Computed values

According to HISS, oxygen vacancy near the Al₂O₃/GaN(0001) interface (4.8 Å into the amorphous Al2O3 from interface 1, the Ga face, (0001), of GaN against Al2O3) (remark: one site in one model; a metastable level in HSE06; the same calculation in HSE06 missed its lab check) has a trap energy ET − EV for the +1/0 transition, with respect to the GaN valence band of 2.04 eV.